At the r²SCAN level, the (10-10) surface of Hf2VRu3 in P-3m1 shows a work function of 3.42 eV.
According to PBEsol, a Zr$_6$Co$_2$C$_5$N(1 2 0) slab in Pmmm has a work function of 3.72 eV.
According to r2SCAN+D4, the (1 0 1) surface of mattagamite (CoTe$_2$) has a work function of 4.66 eV.
According to r²SCAN, a Nb$_2$W$_3$Mo$_4$(11$\bar{2}$1) slab in P$\bar{3}$m1 has a work function of 4.16 eV.
According to r²SCAN, a Cr$_2$GeC MAX phase(10$\bar{1}$2) slab has a work function of 4.37 eV.
According to r²SCAN, a Ti$_2$NiB$_3$(1 3 1) slab in Cmcm (spin-unpolarized) has a work function of 4.45 eV.
At the r²SCAN level, a MnIrBe$_2$(3 3 1) slab in Fm$\bar{3}$m shows a work function of 4.40 eV.
According to r2SCAN+rVV10, a BaCdInBi$_2$(0001) slab in R$\bar{3}$m has a work function of 4.15 eV.